First-principles data

Calculations on an ordered monolayer of the carboxylic acid C5H10O2 (R-COOH → RCOO* + ½ H2, R = butyl) on bare Ni(111) surface (4.81 molecules/nm², 1 per cell) with optB88-vdW on rev-vdW-DF2 geometries (remark: this kind of calculation missed its lab check; such changes were mostly too negative; noisy by about 0.05 eV) yield a change in work function after coating (Δφ) of -1.50 eV.